Pd3AuB (Pm-3m, cubic)
functional: r2SCAN
colour CIELAB (L*): 84
colour CIELAB (a*): -1
colour CIELAB (b*): 7
colour CIELAB (C*): 7

Re2N (P63/mmc, hexagonal)
functional: r2SCAN
colour CIELAB (L*): 79
colour CIELAB (a*): 0.00
colour CIELAB (b*): 3
colour CIELAB (C*): 3

Ru4InSn6 (I-42m, tetragonal)
functional: r2SCAN
colour CIELAB (L*): 73
colour CIELAB (a*): 0.00
colour CIELAB (b*): -1
colour CIELAB (C*): 1

PdAg2Au6 (C2/m, monoclinic)
functional: r2SCAN
colour CIELAB (L*): 82
colour CIELAB (a*): 1
colour CIELAB (b*): 7
colour CIELAB (C*): 7

VRuPd (Cmc21, orthorhombic)
functional: r2SCAN
colour CIELAB (L*): 84
colour CIELAB (a*): 1
colour CIELAB (b*): 0.00
colour CIELAB (C*): 1

Ag3GaAl (Cmcm, orthorhombic)
functional: r2SCAN
colour CIELAB (L*): 88
colour CIELAB (a*): 1
colour CIELAB (b*): 1
colour CIELAB (C*): 2

Sc3Pt4Sn4 (Immm, orthorhombic)
functional: r2SCAN
colour CIELAB (L*): 75
colour CIELAB (a*): 1
colour CIELAB (b*): 0.00
colour CIELAB (C*): 1

Y3Ni2Si4 (C2/m, monoclinic)
functional: r2SCAN
colour CIELAB (L*): 69
colour CIELAB (a*): 7
colour CIELAB (b*): 5
colour CIELAB (C*): 9

Ag2CuSn (F-43m)
functional: r2SCAN
colour CIELAB (L*): 83
colour CIELAB (a*): -2
colour CIELAB (b*): -1
colour CIELAB (C*): 2

MgZr6Zn (Pm-3)
functional: r2SCAN
colour CIELAB (L*): 83
colour CIELAB (a*): 0.00
colour CIELAB (b*): -2
colour CIELAB (C*): 2

CaAuSi (P63/mmc, hexagonal)
functional: r2SCAN
colour CIELAB (L*): 76
colour CIELAB (a*): 6
colour CIELAB (b*): -6
colour CIELAB (C*): 8

WPd5Cu4 (P4/mmm, tetragonal)
functional: r2SCAN
colour CIELAB (L*): 82
colour CIELAB (a*): 2
colour CIELAB (b*): 2
colour CIELAB (C*): 2

Sc4FePd3 (P4/mmm, tetragonal)
functional: r2SCAN
colour CIELAB (L*): 74
colour CIELAB (a*): 5
colour CIELAB (b*): 12
colour CIELAB (C*): 13

Sc4NBrCl4 (C2/m, monoclinic)
functional: r2SCAN
colour CIELAB (L*): 69
colour CIELAB (a*): -14
colour CIELAB (b*): 13
colour CIELAB (C*): 19

Zr4PtZn (I422, tetragonal)
functional: r2SCAN
colour CIELAB (L*): 81
colour CIELAB (a*): 3
colour CIELAB (b*): 4
colour CIELAB (C*): 5

Y2Zn5Al3 (P-4m2, tetragonal)
functional: r2SCAN
colour CIELAB (L*): 80
colour CIELAB (a*): -1
colour CIELAB (b*): 1
colour CIELAB (C*): 1

La3PtIn (C2/m, monoclinic)
functional: r2SCAN
colour CIELAB (L*): 80
colour CIELAB (a*): 0.00
colour CIELAB (b*): 7
colour CIELAB (C*): 7

Ag2AlS3 (Imm2, orthorhombic)
functional: r2SCAN
colour CIELAB (L*): 38
colour CIELAB (a*): 10
colour CIELAB (b*): -9
colour CIELAB (C*): 13

LaNiCuGa5 (Imm2, orthorhombic)
functional: r2SCAN
colour CIELAB (L*): 82
colour CIELAB (a*): 1
colour CIELAB (b*): 3
colour CIELAB (C*): 3

La3Ni4Ge4 (Immm, orthorhombic)
functional: r2SCAN
colour CIELAB (L*): 71
colour CIELAB (a*): 1
colour CIELAB (b*): 2
colour CIELAB (C*): 3

CoNiPt6 (P4/mmm, tetragonal)
functional: r2SCAN
colour CIELAB (L*): 88
colour CIELAB (a*): 0.00
colour CIELAB (b*): 0.00
colour CIELAB (C*): 0.00

CaRh3Ge2 (P6/mmm, hexagonal)
functional: r2SCAN
colour CIELAB (L*): 84
colour CIELAB (a*): -2
colour CIELAB (b*): 15
colour CIELAB (C*): 15

ReOBr4 (I4/m, tetragonal)
functional: r²SCAN+rVV10
colour CIELAB (L*): 72
colour CIELAB (a*): -3
colour CIELAB (b*): 21
colour CIELAB (C*): 21

SrAuZn2Si (Imm2)
functional: r2SCAN
colour CIELAB (L*): 80
colour CIELAB (a*): -1
colour CIELAB (b*): 2
colour CIELAB (C*): 3

Sc2Rh5B2As (P4/mbm, tetragonal)
functional: r2SCAN
colour CIELAB (L*): 76
colour CIELAB (a*): -1
colour CIELAB (b*): 2
colour CIELAB (C*): 3

LaNi4Cu (Cmmm, orthorhombic)
functional: r2SCAN
colour CIELAB (L*): 82
colour CIELAB (a*): -1
colour CIELAB (b*): 4
colour CIELAB (C*): 4

SrIrZnGa (R3m)
functional: r2SCAN
colour CIELAB (L*): 78
colour CIELAB (a*): 1
colour CIELAB (b*): 2
colour CIELAB (C*): 2

Y4PSeS2 (P2/m, monoclinic)
functional: r2SCAN
colour CIELAB (L*): 65
colour CIELAB (a*): 30
colour CIELAB (b*): 42
colour CIELAB (C*): 52

Sr3Y3ScTe8 (R-3m, rhombohedral)
functional: r²SCAN+rVV10
colour CIELAB (L*): 54
colour CIELAB (a*): -4
colour CIELAB (b*): -11
colour CIELAB (C*): 11

La3Ni7Ga2 (R-3m, rhombohedral)
functional: r2SCAN
colour CIELAB (L*): 79
colour CIELAB (a*): 1
colour CIELAB (b*): 1
colour CIELAB (C*): 2

URh6Si4 (P-6m2, hexagonal)
functional: r2SCAN
colour CIELAB (L*): 78
colour CIELAB (a*): 2
colour CIELAB (b*): 4
colour CIELAB (C*): 5

ScCu9Ga2 (R-3m, rhombohedral)
functional: r2SCAN
colour CIELAB (L*): 85
colour CIELAB (a*): 2
colour CIELAB (b*): 3
colour CIELAB (C*): 4